First-principles data

zincite (OZn), Ga–vacancy complex (Ga_Zn–V_Zn), charge +1, spin 1, about Cs symmetry, nucleus: Zn with 4 O at 1.94 to 2.00 Å, 2.0 Å from the atom with the most spin, mean of 2 alike, the lower in isotropic coupling's size of 2 such by DD-PBE0 on HSE06 geometries => quadrupole coupling eQVzz/h of ⁶⁷Zn 17.0 MHz, net spin on the atom (in its Voronoi cell) 0.006 electrons